crystal	symmetry	system	functional	remark	result
MnCdSe₂	Cm	(010) plane strained biaxially by -1.6%	LDA	-	effective mass of electrons 0.15 m_0
lanthanum lutetium oxide (LaLuO₃)	R3̄c	-	PW91	doubtful	effective mass of electrons 4.52 m_0
NiCo₃Te₄	P2/m	-	MACE-MPA-0 (machine-learned potential)	-	softest optical mode frequency at q = 0 (negative if unstable) 60.07 cm⁻¹
NbW₂MoC₄	Pmm2	-	PBE	-	mean atomic volume 10.8 A^3/atom
NiZnB	Pmn2₁	-	SevenNet-l3i5 (machine-learned potential)	-	E_f -0.09 eV per atom
WCoP	Pnma	(001) plane strained biaxially by +1.2%	PET-OMat-S (machine-learned potential)	-	strain energy per atom 4.635 meV atom⁻¹; average in-plane stress (σ_xx + σ_yy)/2 (tensile > 0) 5.007 GPa
Be₄TeO₇	F4̄3m	(111) plane strained biaxially by -1%	r2SCAN	-	theoretical smallest direct gap 2.257 eV
Co2Ni2SiGe	Pm	-	PET-OMat-S (machine-learned potential)	-	E_f -0.36 eV per atom